Calculated properties

Within PBE, rock salt MgS (Fm-3m, no. 225) is found to have a calculated VBM–CBM gap of 2.59 eV. Within LDA, Tl (P63/mmc) is found to have a frequency of the lowest Γ-point optical mode (negative values denote imaginary frequencies) of 33.37 cm⁻¹.